Computed values

| formula | space group | theory | result |
|---|---|---|---|
| Cl6 Mn1 Na1 Rb1 | P312 | r2SCAN+U+rVV10 | mean Bader charge (Rb) 0.89 e; mean Bader charge (Na) 0.88 e; mean Bader charge (Mn) 1.69 e; mean Bader charge (Cl) -0.58 e |
| Mn2 Si1 | P6_3/mmc | DFT (r2SCAN) | mean Bader charge (Mn) 0.29 e; mean Bader charge (Si) -0.59 e |
| As2 Ge3 Te6 | R3m | r2SCAN+rVV10 | mean Bader charge (Ge) 0.35 e; mean Bader charge (As) 0.14 e; mean Bader charge (Te) -0.22 e |
| Be2 Cs1 F8 In1 | C2/m | DFT (r2SCAN) | mean Bader charge (Cs) 0.95 e; mean Bader charge (Be) 1.78 e; mean Bader charge (In) 2.25 e; mean Bader charge (F) -0.85 e |